formula, space group, method, result
Pt₉SnTi₂, P4/mmm, r²SCAN, Drude plasma energy ħΩ_p 1.88 eV; RMS Fermi velocity 2.76 ×10⁵ m/s; resistivity–mean free path product (ρλ) 41.5 ×10⁻¹⁶ Ω m²; lowest plasma frequency ω_p 1.67 eV; maximum plasma frequency 1.98 eV; figure of merit ρλ along the optimal transport axis 37.5 ×10⁻¹⁶ Ω m²
NiPd₂Zr, P4/mmm, r²SCAN, ε_1 at 633 nm 16; imaginary part of the dielectric function at 633 nm 56
Ce5N4F, C2/m, r²SCAN, principal component of the electric field gradient at the fluorine site -0.19 ×10²¹ V/m²; electric field gradient asymmetry η at the fluorine nucleus 0.25
MgO₆PdTe, P3̄1c, r²SCAN, incompressibility 132 GPa